{"formula": "trigonal ordered Sn0.375Si0.125Ge0.5", "sg": "P3m1", "case": "V_Ge⁰ defect (site 3 of 4), 32-atom supercell", "xc": "optB88-vdW", "DOS within ~0.4 eV of EF [states/eV per atom]": 0.214}
{"formula": "trigonal AlB3N4", "sg": "P3m1", "case": "(11-20) surface, thickness t = 5.4 Å", "xc": "revPBE+D3(BJ)", "electron affinity (EA) [eV]": 2.88}
{"formula": "Sr2CuO3", "sg": "Immm", "case": "(001) surface, 12.7 Å film", "xc": "PBE+D3", "remark": "doubtful", "DOS within ~0.2 eV of EF [states/eV per atom]": 0.118}
{"formula": "monoclinic ordered Al1.5In0.5O3", "sg": "Pc", "xc": "PBEsol", "enthalpy of formation [eV per atom]": -2.68}
{"formula": "hexagonal close-packed lutetium", "case": "(0001) surface, thickness t = 8.2 Å", "xc": "PBE", "DOS within ~0.2 eV of EF [states/eV per atom]": 2.336}
{"formula": "monoclinic YScO3", "sg": "C2/m", "case": "(100) surface, thickness t = 17.5 Å", "xc": "PBEsol", "average nearest-neighbor distance ⟨dNN⟩ [Å]": 2.107, "z_max − z_min of the slab's atomic positions [Å]": 15.92, "minimum distance between any two atoms [Å]": 1.959}
{"formula": "cubic Cu3Pt", "sg": "Pm-3m", "case": "V_Pt⁰ defect, 32-atom cell, Cu-rich growth conditions", "xc": "PBEsol", "formation energy E_f [eV]": 1.50}
{"formula": "rhombohedral ordered InP0.2As0.8", "sg": "R3m", "xc": "PBE", "length of lattice vector a [Å]": 4.345, "unit-cell edge length c [Å]": 53.19, "density ρ [g cm⁻³]": 5.184, "average nearest-neighbor distance ⟨dNN⟩ [Å]": 2.648, "minimum distance between any two atoms [Å]": 2.588}